First-principles data

monoclinic benzene (C6H6) in P21/c (+1.5% biaxial strain in the (001) plane) was studied in rVV10, where its energy difference ΔE with respect to the unstrained lattice equals 0.155 meV per atom and its average in-plane stress (tensile positive) equals 0.191 GPa.
Within HISS, YPd5Al4 in P4/mmm (+0.75% uniaxial strain along [100]) (remark: doubtful: differences from other cells or methods may come from unequal k-meshes, smearings or other settings) is found to have an energy difference ΔE with respect to the unstrained lattice of 0.158 meV per atom and a σ_uniaxial (tensile > 0) of 0.341 GPa.
hexagonal MoSi2 (biaxially strained by +1.6% in the (10-10) plane, cell otherwise fixed) was studied in BEEF-vdW, where its energy difference ΔE with respect to the unstrained lattice equals 10.68 meV per atom and its average in-plane stress (tensile positive) equals 7.893 GPa.
Within N12, AlGa3As3Sb in R3m (+2.4% (0001) biaxial strain) is found to have an energy difference ΔE with respect to the unstrained lattice of 11.27 meV per atom and an average in-plane stress (tensile positive) of 3.183 GPa.
Nb2O5 in C2/m ([100], [010] shear strain component = +2.25%) was studied in PET-OMAD-S (machine-learned potential), where its energy difference ΔE with respect to the unstrained lattice equals 0.905 meV per atom and its shear stress component equals 0.718 GPa.
Within PET-OMat-S (machine-learned potential), Al2Pt2Lu in P4/nmm (under uniaxial strain of -1% in the [110] direction) is found to have an energy difference ΔE with respect to the unstrained lattice of 0.829 meV per atom and a σ_uniaxial (tensile > 0) of -1.465 GPa.
PtNi in Pmmn (+2% uniaxial strain along [001]) was studied in CHGNet 0.3.0 (machine-learned potential), where its energy difference ΔE with respect to the unstrained lattice equals 1.169 meV per atom and its σ_uniaxial (tensile > 0) equals 1.307 GPa.
Within PET-OMat-S (machine-learned potential), MgCN2 in R-3m (under uniaxial strain of -2% in the [0001] direction) is found to have an energy difference ΔE with respect to the unstrained lattice of 4.457 meV per atom and a σ_uniaxial (tensile > 0) of -6.233 GPa.
inverse spinel TiMg2O4 in Imma (-1.5% (001) biaxial strain) was studied in PET-MAD-S 1.6 (machine-learned potential), where its energy difference ΔE with respect to the unstrained lattice equals 3.330 meV per atom and its average in-plane stress (tensile positive) equals -3.385 GPa.
Within DFT (PBEsol), Sr2LuBiO6 in C2/m (-1.6% biaxial strain in the (010) plane) is found to have an energy difference ΔE with respect to the unstrained lattice of 6.876 meV per atom and an average in-plane stress (tensile positive) of -4.645 GPa.
Cu3MoTi4 in P4/mmm (under uniaxial strain of -1.6% in the [100] direction) was studied in MACE-MPA-0 (machine-learned potential), where its energy difference ΔE with respect to the unstrained lattice equals 1.048 meV per atom and its σ_uniaxial (tensile > 0) equals -1.361 GPa.
Al2SiO5 in Pnnm (+5.4% shear strain between [100] and [001]) was studied in PET-MAD-S 1.6 (machine-learned potential), where its energy difference ΔE with respect to the unstrained lattice equals 7.764 meV per atom and its shear stress component equals 4.296 GPa.
Within PET-MAD-S 1.6 (machine-learned potential), stannite Cu2ZnSiTe4 in I-42m (-1.5% uniaxial strain along [110]) is found to have an energy difference ΔE with respect to the unstrained lattice of 1.322 meV per atom and a σ_uniaxial (tensile > 0) of -1.046 GPa.
BaTa2As2O11 in R-3m (+3% shear strain between [1-100] and [11-20]) was studied in r2SCAN meta-GGA, where its energy difference ΔE with respect to the unstrained lattice equals 2.590 meV per atom and its shear stress component equals 1.711 GPa.
Pd2Pt2La4As3P in C2 (biaxially strained by +2% in the (001) plane, cell otherwise fixed) was studied in DFT (PBEsol) (remark: doubtful), where its energy difference ΔE with respect to the unstrained lattice equals 15.60 meV per atom.
Within PET-OMat-S (machine-learned potential), IrCo4Ni2 in R3m (-1% biaxial strain in the (0001) plane) is found to have an energy difference ΔE with respect to the unstrained lattice of 3.530 meV per atom and an average in-plane stress (tensile positive) of -4.952 GPa.
ZnCu2CrN in P4/mmm (-4.5% (001) biaxial strain) was studied in MACE-MPA-0 (machine-learned potential), where its energy difference ΔE with respect to the unstrained lattice equals 34.09 meV per atom and its average in-plane stress (tensile positive) equals -11.90 GPa.
Within OFR2, ZnHg5Se5Te in P3 (biaxially strained by +3% in the (0001) plane, cell otherwise fixed) is found to have an energy difference ΔE with respect to the unstrained lattice of 16.49 meV per atom and an average in-plane stress (tensile positive) of 2.987 GPa.
stannite-type ZnCu2GeS4 ([001] axis strained by +3%, remaining dimensions unchanged) was studied in PET-OMat-S (machine-learned potential), where its energy difference ΔE with respect to the unstrained lattice equals 5.376 meV per atom and its σ_uniaxial (tensile > 0) equals 2.963 GPa.
Within N12, Zr3GeO8 in I-42m ([001], [110] shear strain component = +2.4%) is found to have an energy difference ΔE with respect to the unstrained lattice of 0.513 meV per atom and a shear stress component of 0.649 GPa.
Within r2SCAN meta-GGA, Ga2NSb in P3m1 ([1-100], [0001] shear strain component = +4.5%) (remark: doubtful: it relaxed to a cell whose proportions differ from the given one's by over 8%) is found to have an energy difference ΔE with respect to the unstrained lattice of 2.897 meV per atom and a shear stress component of 1.119 GPa.
PdNiLa4N4 in Cmmm (+1.2% (001) biaxial strain) was studied in PET-OMat-S (machine-learned potential), where its energy difference ΔE with respect to the unstrained lattice equals 3.358 meV per atom and its average in-plane stress (tensile positive) equals 2.459 GPa.
Within PET-OMat-S (machine-learned potential), Sc4As2SbSe in P2/m (+3.6% (001) biaxial strain) is found to have an energy difference ΔE with respect to the unstrained lattice of 21.44 meV per atom and an average in-plane stress (tensile positive) of 4.283 GPa.
In2PAs in Pm (+1.6% (001) biaxial strain) was studied in DFT (PBEsol), where its energy difference ΔE with respect to the unstrained lattice equals 4.559 meV per atom and its average in-plane stress (tensile positive) equals 1.746 GPa.
Within r2SCAN meta-GGA, Mo3W2Nb4 in P-3m1 (biaxially strained by +1% in the (0001) plane, cell otherwise fixed) is found to have an energy difference ΔE with respect to the unstrained lattice of 4.976 meV per atom and an average in-plane stress (tensile positive) of 5.020 GPa.
Within r2SCAN meta-GGA, Hg2Cd4SeSTe4 in C222 (+0.5% (001) biaxial strain) is found to have an energy difference ΔE with respect to the unstrained lattice of 0.162 meV per atom and an average in-plane stress (tensile positive) of 0.202 GPa.
Al2CuNi in Imm2 (+3% (001) biaxial strain) was studied in r2SCAN meta-GGA (remark: doubtful), where its energy difference ΔE with respect to the unstrained lattice equals 17.61 meV per atom.
Al2Co3Mn in P-3m1 ([0001] axis strained by +3%, remaining dimensions unchanged) was studied in DFT (PBEsol) (remark: doubtful), where its energy difference ΔE with respect to the unstrained lattice equals 11.79 meV per atom.
Within MACE-MPA-0 (machine-learned potential), Bi2O3 in P31c (biaxially strained by -3.6% in the (0001) plane, cell otherwise fixed) is found to have an energy difference ΔE with respect to the unstrained lattice of 13.72 meV per atom and an average in-plane stress (tensile positive) of -4.131 GPa.
Sn8S4SeTe3 in C2/m (under uniaxial strain of +2% in the [001] direction) was studied in r2SCAN meta-GGA, where its energy difference ΔE with respect to the unstrained lattice equals 1.607 meV per atom and its σ_uniaxial (tensile > 0) equals 0.903 GPa.
In4N2AsSb in P-4m2 (under uniaxial strain of +0.5% in the [100] direction) was studied in PET-OMat-S (machine-learned potential), where its energy difference ΔE with respect to the unstrained lattice equals 0.132 meV per atom and its σ_uniaxial (tensile > 0) equals 0.329 GPa.
Within MACE-MPA-0 (machine-learned potential), Ni2Ba3O6 in I4/mmm (-1.6% (100) biaxial strain) is found to have an energy difference ΔE with respect to the unstrained lattice of 3.638 meV per atom and an average in-plane stress (tensile positive) of -2.324 GPa.